Simulation summary

When matlockite-type PbFBr is calculated with rev-vdW-DF2 (remark: doubtful: it includes the strain energy of another functional's geometry), the E_form is -1.87 eV/atom.
When Sc2Ta2GaAs in F222, No. 22 is calculated with DFT (PBE), the volume per atom is 18.3 Å^3/atom.